1. Sr3CaAu2Sb2 (space group P-4m2): LDA formation enthalpy -1.0 eV atom⁻¹
2. TaIr2 (space group Cmcm): r²SCAN+SOC formation enthalpy -0.5 eV atom⁻¹
3. Pb4SSe3 (space group R3m): SCAN (remark: doubtful: it includes the strain energy of another functional's geometry) formation enthalpy -0.4 eV atom⁻¹
4. cubic NiSi₂ (space group Fm3̄m): HSE06 (remark: doubtful: it includes the strain energy of another functional's geometry) formation enthalpy -0.4 eV atom⁻¹; vs experiment: formation enthalpy -20.7 kcal/mol (CaF2 type)
5. MoSi2-type Ti2Pd (space group I4/mmm): rMS-RPBEl formation enthalpy -0.5 eV atom⁻¹
6. monoclinic AgAu₂TeSe₃Cl (space group Cm): LDA formation enthalpy 0.0 eV atom⁻¹
7. tetragonal NbAu₂Zn₃ (space group P4/mmm): PBEsol formation enthalpy -0.2 eV atom⁻¹
8. orthorhombic La₂Ni₃PdAs₄ (space group C222): MS-PBEl (remark: doubtful: it includes the strain energy of another functional's geometry) formation enthalpy -0.9 eV atom⁻¹
9. infinite-layer SrCuO₂: MACE-MPA-0 (machine-learned potential) formation enthalpy -1.9 eV atom⁻¹
10. MoP (space group P-6m2): r2SCAN formation enthalpy -0.7 eV atom⁻¹
11. orthorhombic Ru₂PdPtO₈ (space group Immm): PBEsol formation enthalpy -0.8 eV atom⁻¹
12. monoclinic Ca₂CN₂I₂ (space group C2/m): PBEsol formation enthalpy -1.3 eV atom⁻¹
13. trigonal ZrPt₃S₈ (space group P3̄m1): rev-vdW-DF2 (remark: doubtful: it includes the strain energy of another functional's geometry) formation enthalpy -0.7 eV atom⁻¹
14. Sc2AsSe (space group R-3m): MACE-MPA-0 (machine-learned potential) formation enthalpy -1.5 eV atom⁻¹
15. Zn2SnSe4 (space group P-42m): PET-MAD-S 1.6 (machine-learned potential) formation enthalpy -0.7 eV atom⁻¹
16. orthorhombic W₂PtNi (space group Pmm2): r²SCAN+rVV10 formation enthalpy -0.1 eV atom⁻¹